DFT results

TaN (10-10) (P-6m2)/cubic Bi4Si3O12 (110); r2SCAN+rVV10 (remark: this method failed a lab check: work of separation); work of separation: 0.807 J m-2
Fm-3m Co2FeAl(100) on Cmcm AgCuS(010); r2SCAN+rVV10; shortest interatomic distance across the interface: 2.20 Å; interfacial dipole: -0.768 eV
hexagonal NiSb (10-10)/orthorhombic ZnGeN2 (010); r2SCAN+rVV10 (remark: this method failed a lab check: work of separation); work of separation: 0.978 J m-2
I4/mmm KrF2(101) on R-3c Al2O3(01-12); r2SCAN+rVV10 with HSE06 band edges; valence band offset ΔE_v (positive if lower in Al2O3): -0.716 eV; conduction band offset ΔE_c (positive if lower in Al2O3): -4.27 eV
I4/mmm TiAl3(112) on R3m GeTe(11-20), fit 2; r2SCAN+rVV10 with HSE06 band edges (remark: this method failed a lab check: a barrier's change between two metals on one substrate); barrier height Φ_Bn: 0.732 eV
amorphous SiO2/HfO2 stack with an oxide layer whose cations are 50% barium and 50% protactinium; r2SCAN (remark: a learned potential made the glass); threshold voltage shift: -0.665 V; added stack thickness Δt: 3.21 Å; energy per cation relative to the crystalline oxide: -0.834 eV
I41/a CaZnF4(112) on Pnma YCuS2(100), fit 2; r2SCAN+rVV10; work of separation: 1.06 J m-2; shortest interatomic distance across the interface: 2.10 Å; interfacial dipole: -0.727 eV
F-43m SiC(110) on P-3m1 SrMg2As2(0001); r2SCAN+rVV10; work of separation: 1.27 J m-2; shortest interatomic distance across the interface: 2.08 Å; interfacial dipole: 2.15 eV
hexagonal NiSb (10-11)/hexagonal AuSn (0001); r2SCAN+rVV10; shortest interatomic distance across the interface: 2.55 Å; interfacial contact potential: -0.292 eV
film of Pb on Ge (001); r2SCAN; specific interface energy γ_i: 0.710 J m-2
cubic Hg3S2Cl2 (100)/cubic Ge (100); r2SCAN+rVV10; work of separation: 1.28 J m-2; shortest interatomic distance across the interface: 2.26 Å; interfacial dipole: 0.404 eV
tetragonal BaHCl (001)/tetragonal Cu2ZnGeTe4 (001) stack; r2SCAN+rVV10 with HSE06 band edges; valence band offset ΔE_v (positive if lower in Cu2ZnGeTe4): -1.56 eV; conduction band offset ΔE_c (positive if lower in Cu2ZnGeTe4): 2.49 eV